First-principles data

crystal & case & method & mean length of the bonds between Pt and the ligand's endocyclic N [Å] & d$_{avg}$(Pt–OH) [Å] & average platinum–water bond length [Å] & count of donated hydrogen bonds to outer-sphere water & hydrogen-bond number N$_{HB}$ (donor: outer waters, acceptor: solute) \\
\hline
Pt(CH$_3$N$_5$)(OH)(H$_2$O)$_2$⁺ (aq) & square planar, singlet, ligand bound by 1 ring N, protonated at ring N; ligand, in any protonation state: 5-aminotetrazolate & B3LYP-D4/C-PCM with 12 explicit outer waters & 2.011 & 2.009 & 2.068 & 6 & 4 \\
Pt(C$_3$H$_4$N$_2$)(OH)(H$_2$O)$_2$⁺ (aq) & square planar, singlet, ligand bound by 1 ring N, protonated at ring N; ligand, in any protonation state: imidazole & B3LYP-D4/C-PCM with 12 explicit outer waters & 1.992 & 2.006 & 2.088 & 6 & 3 \\